Computed values

Task: estimate the ωB97M-V/SMD//B3LYP-D4 result for the aqueous cleavage of the Si-O bond of Si(OSi(OH)3)F2-OSi(OH)3 (a cluster model of SiO2) by HF2⁻ (3 further explicit waters, etchant at 1 mol/L, associative path) (remark: this method missed its lab check; the change with temperature is unreliable).
Answer: Gibbs energy barrier at 80 °C (largest rise from the reactants or any minimum reached first) 31.2 kJ/mol and log10 of the Eyring rate per bond in s⁻¹ (80 °C, 1 mol/L of etchant) 8.2

Task: estimate the ωB97M-V/SMD//B3LYP-D4 result for the aqueous cleavage of the Si-N bond of Si(OH)2F-NHSiH3 (a cluster model of silicon nitride) by H2PO4⁻ (3 further explicit waters, etchant at 1 mol/L, associative path) (remark: this method missed its lab check; the change with temperature is unreliable; ωB97M-V's Si-N barriers are far below those from measured etch rates).
Answer: Gibbs energy barrier at 80 °C (largest rise from the reactants or any minimum reached first) 51.0 kJ/mol, log10 of the Eyring rate per bond in s⁻¹ (80 °C, 1 mol/L of etchant) 5.3, Gibbs energy barrier at 160 °C (largest rise from the reactants or any minimum reached first) 68.6 kJ/mol and log10 of the Eyring rate per bond in s⁻¹ (160 °C, 1 mol/L of etchant) 4.7

Q: What does ωB97M-V/SMD//B3LYP-D4 give for the Si-Si bond-breaking attack of OH⁻(aq) on the SiF₃-Si(OH)₃ cluster model of silicon (associative pathway, 3 additional explicit waters, etchant concentration 1 mol/L) (remark: this method missed its lab check; the change with temperature is unreliable)?
A: The Gibbs energy barrier at 80 °C (largest rise from the reactants or any minimum reached first) is 87.6 kJ/mol and the log10 of the Eyring rate per bond in s⁻¹ (80 °C, 1 mol/L of etchant) is -0.1.

Q: What does ωB97M-V/SMD//B3LYP-D4 give for hydrolytic cleavage of the gallium–arsenic bond of the GaAs model compound Ga(OH)₂(H₂O)-AsH₂ by H2O in an aqueous medium (neat H₂O, hydrolytic route, 3 added explicit H₂O) (remark: this method missed its lab check; the change with temperature is unreliable; the metal has fewer neighbors than in many solids, so may react far more easily than its film; the metal may hold too few waters; ωB97M-V's barriers on metals are below measured ones)?
A: The Gibbs energy barrier at 80 °C (largest rise from the reactants or any minimum reached first) is 87.5 kJ/mol, the log10 of the Eyring rate per bond in s⁻¹ (80 °C, in pure water) is -0.1 and the log10 of the Eyring rate per bond in s⁻¹ (160 °C, in pure water) is 0.6.

Q: What does ωB97M-V/SMD//B3LYP-D4 give for the aqueous cleavage of the Si-N bond of SiF3-NHSiH3 (a cluster model of silicon nitride) by H2SO4 (3 further explicit waters, etchant at 1 mol/L, its parts already together, associative path) (remark: this method missed its lab check; the change with temperature is unreliable; counts from a minimum that may not be reached; rough, as its top isn't a saddle; ωB97M-V's Si-N barriers are far below those from measured etch rates)?
A: The Gibbs energy barrier at 80 °C (largest rise from the reactants or any minimum reached first, even off the path) is 55.5 kJ/mol and the log10 of the Eyring rate per bond in s⁻¹ (80 °C, 1 mol/L of preassociated etchant) is 4.7.

Task: estimate the ωB97M-V/SMD//B3LYP-D4 result for Si-Ge bond breaking by HF₂⁻(aq) in SiGe modeled as a Si(GeH₃)(OH)₂-GeH₃ cluster (associative pathway, 2 additional explicit waters, etchant concentration 1 mol/L) (remark: this method missed its lab check; the change with temperature is unreliable; ωB97M-V's barriers for Ge and SiGe are far above those from measured etch rates).
Answer: Gibbs energy barrier at 80 °C (largest rise from the reactants or any minimum reached first) 56.7 kJ/mol and log10 of the Eyring rate per bond in s⁻¹ (80 °C, 1 mol/L of etchant) 4.5

Task: estimate the ωB97M-V/SMD//B3LYP-D4 result for H₃PO₄-assisted hydrolysis of the Si–H bond of the silicon cluster model Si(SiH₃)₂F-H in aqueous solution (associative pathway, 3 additional explicit waters, etchant concentration 1 mol/L) (remark: this method missed its lab check; the change with temperature is unreliable).
Answer: Gibbs energy barrier at 80 °C (largest rise from the reactants or any minimum reached first) 97.3 kJ/mol, log10 of the Eyring rate per bond in s⁻¹ (80 °C, 1 mol/L of etchant) -1.5, Gibbs energy barrier at 160 °C (largest rise from the reactants or any minimum reached first) 113.2 kJ/mol and log10 of the Eyring rate per bond in s⁻¹ (160 °C, 1 mol/L of etchant) -0.7

Q: What does ωB97M-V/SMD//B3LYP-D4 give for aqueous-phase scission of the aluminum–phosphorus bond in Al(OH)₂(H₂O)-PH₂ (a molecular model for AlP) by HCl (3 additional explicit water molecules, 1 M preassociated etchant, incoming ligand binds to the metal first) (remark: this method missed its lab check; the change with temperature is unreliable; the metal has fewer neighbors than in many solids, so may react far more easily than its film; the metal may hold too few waters; ωB97M-V's barriers on metals are below measured ones)?
A: The Gibbs energy barrier at 80 °C (largest rise from the reactants or any minimum reached first) is 46.8 kJ/mol and the log10 of the Eyring rate per bond in s⁻¹ (80 °C, 1 mol/L of preassociated etchant) is 5.9.

Task: estimate the ωB97M-V/SMD//B3LYP-D4 result for the aqueous-phase reaction in which H₂SO₅ oxidizes the Si-H bond of a SiH(GeH₃)₂-H cluster used to model SiGe (extra explicit H2O: 3, etchant: 1 M and preassociated, oxidation: single-step) (remark: this method missed its lab check; the change with temperature is unreliable; B3LYP-D4 and ωB97M-V disagree, so the saddle may be misplaced; probably too high, as this functional overestimates saddles with a long O-O bond).
Answer: Gibbs energy barrier at 80 °C (largest rise from the reactants or any minimum reached first) 148.5 kJ/mol, log10 of the Eyring rate per bond in s⁻¹ (80 °C, 1 mol/L of preassociated etchant) -9.1, Gibbs energy barrier at 130 °C (largest rise from the reactants or any minimum reached first) 156.8 kJ/mol and log10 of the Eyring rate per bond in s⁻¹ (130 °C, 1 mol/L of preassociated etchant) -7.4

Q: What does ωB97M-V/SMD//B3LYP-D4 give for aqueous HF₂⁻ cleavage of the Si-Sb bond of the Si(OH)₃-SbH₂ cluster, a model of antimony-doped silicon (associative pathway, 3 additional explicit waters, etchant concentration 1 mol/L) (remark: this method missed its lab check; the change with temperature is unreliable)?
A: The Gibbs energy barrier at 80 °C (largest rise from the reactants or any minimum reached first) is 64.9 kJ/mol and the log10 of the Eyring rate per bond in s⁻¹ (80 °C, 1 mol/L of etchant) is 3.3.

Q: What does ωB97M-V/SMD//B3LYP-D4 give for aqueous-phase scission of the gallium–antimony bond in Ga(OH)₂(H₂O)-SbH₂ (a molecular model for GaSb) by HBr (3 additional explicit water molecules, 1 M preassociated etchant, incoming ligand binds to the metal first) (remark: this method missed its lab check; the change with temperature is unreliable; the metal has fewer neighbors than in many solids, so may react far more easily than its film; the metal may hold too few waters; ωB97M-V's barriers on metals are below measured ones)?
A: The Gibbs energy barrier at 80 °C (largest rise from the reactants or any minimum reached first) is 108.1 kJ/mol and the log10 of the Eyring rate per bond in s⁻¹ (80 °C, 1 mol/L of preassociated etchant) is -3.1.

Q: What does ωB97M-V/SMD//B3LYP-D4 give for Mo–N bond cleavage in MoO₂(OH)-NHMoO₂OH (a cluster model of the oxidized molybdenum nitride surface) by F⁻ in aqueous solution (3 additional explicit waters, etchant concentration 1 mol/L, via initial coordination of the entering group to the metal) (remark: this method missed its lab check; the change with temperature is unreliable; the metal has fewer neighbors than in many solids, so may react far more easily than its film; the metal may hold too few waters; ωB97M-V's barriers on metals are below measured ones; forms with a further bridge, which can be much lower, were left out)?
A: The Gibbs energy barrier at 80 °C (largest rise from the reactants or any minimum reached first) is 27.8 kJ/mol and the log10 of the Eyring rate per bond in s⁻¹ (80 °C, 1 mol/L of etchant) is 8.8.

Q: What does ωB97M-V/SMD//B3LYP-D4 give for the aqueous oxidation of the Si-B bond of SiH2(OH)-BH3⁻ (a cluster model of boron-doped silicon) by H2O2 with HCl (3 further explicit waters, etchant at 1 mol/L, its parts already together, one-step oxidation) (remark: this method missed its lab check; the change with temperature is unreliable; another of the molecules may react from a side branch more easily; a lower path may exist)?
A: The Gibbs energy barrier at 80 °C (largest rise from the reactants or any minimum reached first, even off the path) is 119.7 kJ/mol and the log10 of the Eyring rate per bond in s⁻¹ (80 °C, 1 mol/L of preassociated etchant) is -4.8.

Q: What does ωB97M-V/SMD//B3LYP-D4 give for the aqueous cleavage of the Si-N bond of Si(OH)3-NHSiH3 (a cluster model of silicon nitride) by acid hydrolysis with H3O⁺ (6 further explicit waters, etchant at 1 mol/L, associative path) (remark: this method missed its lab check; the change with temperature is unreliable; ωB97M-V's Si-N barriers are far below those from measured etch rates)?
A: The Gibbs energy barrier at 80 °C (largest rise from the reactants or any minimum reached first) is 45.9 kJ/mol, the log10 of the Eyring rate per bond in s⁻¹ (80 °C, 1 mol/L of etchant) is 6.1, the Gibbs energy barrier at 160 °C (largest rise from the reactants or any minimum reached first) is 62.6 kJ/mol and the log10 of the Eyring rate per bond in s⁻¹ (160 °C, 1 mol/L of etchant) is 5.4.

Task: estimate the ωB97M-V/SMD//B3LYP-D4 result for the aqueous cleavage of the Si-O bond of Si(OSiH3)(OH)2-OSiH3 (a cluster model of SiO2) by HF2⁻ (1 further explicit water, etchant at 1 mol/L, associative path) (remark: this method missed its lab check; the change with temperature is unreliable; with so few waters the barrier may be far off).
Answer: Gibbs energy barrier at 80 °C (largest rise from the reactants or any minimum reached first) 48.2 kJ/mol and log10 of the Eyring rate per bond in s⁻¹ (80 °C, 1 mol/L of etchant) 5.7

Task: estimate the ωB97M-V/SMD//B3LYP-D4 result for the Si-Si bond oxidation of SiH₃-SiH₃ (silicon cluster model) by H₂O₂ in aqueous solution (etchant 1 mol dm⁻³, 1 additional explicit solvent water, single-step oxidation) (remark: this method missed its lab check; the change with temperature is unreliable).
Answer: Gibbs energy barrier at 80 °C (largest rise from the reactants or any minimum reached first) 144.1 kJ/mol and log10 of the Eyring rate per bond in s⁻¹ (80 °C, 1 mol/L of etchant) -8.4

Q: What does ωB97M-V/SMD//B3LYP-D4 give for the reaction of the F⁻ anion with the silicon nitride model compound Si(NH₂)₂(OH)-NHSiH₃ to break the Si–N bond under aqueous conditions (associative pathway, 4 additional explicit waters, etchant concentration 1 mol/L) (remark: this method missed its lab check; the change with temperature is unreliable; ωB97M-V's Si-N barriers are far below those from measured etch rates)?
A: The Gibbs energy barrier at 80 °C (largest rise from the reactants or any minimum reached first) is 77.1 kJ/mol and the log10 of the Eyring rate per bond in s⁻¹ (80 °C, 1 mol/L of etchant) is 1.5.

Task: estimate the ωB97M-V/SMD//B3LYP-D4 result for the aqueous cleavage of the Ge-Ge bond of Ge(GeH3)(OH)F-GeH3 (a cluster model of germanium) by water (3 further explicit waters, in pure water, associative path) (remark: this method missed its lab check; the change with temperature is unreliable; ωB97M-V's barriers for Ge and SiGe are far above those from measured etch rates).
Answer: Gibbs energy barrier at 80 °C (largest rise from the reactants or any minimum reached first) 147.8 kJ/mol, log10 of the Eyring rate per bond in s⁻¹ (80 °C, in pure water) -9.0, Gibbs energy barrier at 160 °C (largest rise from the reactants or any minimum reached first) 162.2 kJ/mol and log10 of the Eyring rate per bond in s⁻¹ (160 °C, in pure water) -6.6

Task: estimate the ωB97M-V/SMD//B3LYP-D4 result for the combined attack of HF and H₃O⁺ in water that cleaves the Mo–N bond of the oxidized molybdenum nitride surface model MoO₂(OH)-NHMoO₂OH (3 additional explicit water molecules, 1 M preassociated etchant, incoming ligand binds to the metal first) (remark: this method missed its lab check; the change with temperature is unreliable; the metal has fewer neighbors than in many solids, so may react far more easily than its film; the metal may hold too few waters; ωB97M-V's barriers on metals are below measured ones; forms with a further bridge, which can be much lower, were left out).
Answer: Gibbs energy barrier at 80 °C (largest rise from the reactants or any minimum reached first) 36.2 kJ/mol and log10 of the Eyring rate per bond in s⁻¹ (80 °C, 1 mol/L of preassociated etchant) 7.5

Q: What does ωB97M-V/SMD//B3LYP-D4 give for Si-Sn bond breaking by HF₂⁻(aq) in SiGeSn modeled as a SiH₂(OH)-SnH₃ cluster (associative pathway, 3 additional explicit waters, etchant concentration 1 mol/L) (remark: this method missed its lab check; the change with temperature is unreliable; rough, as its top isn't a saddle)?
A: The Gibbs energy barrier at 80 °C (largest rise from the reactants or any minimum reached first) is 50.7 kJ/mol and the log10 of the Eyring rate per bond in s⁻¹ (80 °C, 1 mol/L of etchant) is 5.4.

Q: What does ωB97M-V/SMD//B3LYP-D4 give for the aqueous cleavage of the Si-Si bond of Si(SiH3)F2-SiH3 (a cluster model of silicon) by OH⁻ (2 further explicit waters, etchant at 1 mol/L, associative path) (remark: this method missed its lab check; the change with temperature is unreliable)?
A: The Gibbs energy barrier at 80 °C (largest rise from the reactants or any minimum reached first) is 43.9 kJ/mol and the log10 of the Eyring rate per bond in s⁻¹ (80 °C, 1 mol/L of etchant) is 6.4.

Q: What does ωB97M-V/SMD//B3LYP-D4 give for the aqueous cleavage of the Zr-O bond of Zr(OSiH3)2(OH)-OSiH3 (a cluster model of a silicate of Zr) by HF with H3O⁺ (3 further explicit waters, etchant at 1 mol/L, its parts already together, a path on which the metal first binds the new group) (remark: this method missed its lab check; the change with temperature is unreliable; the metal has fewer neighbors than in many solids, so may react far more easily than its film; the metal may hold too few waters; ωB97M-V's barriers on metals are below measured ones; forms with a further bridge, which can be much lower, were left out)?
A: The Gibbs energy barrier at 80 °C (largest rise from the reactants or any minimum reached first) is 29.5 kJ/mol and the log10 of the Eyring rate per bond in s⁻¹ (80 °C, 1 mol/L of preassociated etchant) is 8.5.

Q: What does ωB97M-V/SMD//B3LYP-D4 give for the wet-chemical oxidation by H₂SO₅ of the Si-C bond of Si(OH)F₂-CH₂SiH₃, a molecular cluster representing SiC or SiCO, in water (3 more explicit waters, c(etchant) = 1 mol/L, etchant preassembled, oxidation in multiple steps) (remark: this method missed its lab check; the change with temperature is unreliable; probably too high, as this functional overestimates saddles with a long O-O bond)?
A: The Gibbs energy barrier at 80 °C (largest rise from the reactants or any minimum reached first) is 143.5 kJ/mol, the log10 of the Eyring rate per bond in s⁻¹ (80 °C, 1 mol/L of preassociated etchant) is -8.4, the Gibbs energy barrier at 130 °C (largest rise from the reactants or any minimum reached first) is 152.1 kJ/mol and the log10 of the Eyring rate per bond in s⁻¹ (130 °C, 1 mol/L of preassociated etchant) is -6.8.

Task: estimate the ωB97M-V/SMD//B3LYP-D4 result for the aqueous cleavage of the Ti-N bond of Ti(OOH)(OH)2-NHTi(OH)3 (a cluster model of titanium nitride in peroxide) by HO2⁻ (keeping its O-O bond) (3 additional explicit waters, etchant concentration 1 mol/L, via initial coordination of the entering group to the metal) (remark: this method missed its lab check; the change with temperature is unreliable; the metal has fewer neighbors than in many solids, so may react far more easily than its film; the metal may hold too few waters; ωB97M-V's barriers on metals are below measured ones; forms with a further bridge, which can be much lower, were left out).
Answer: Gibbs energy barrier at 80 °C (largest rise from the reactants or any minimum reached first) 34.9 kJ/mol and log10 of the Eyring rate per bond in s⁻¹ (80 °C, 1 mol/L of etchant) 7.7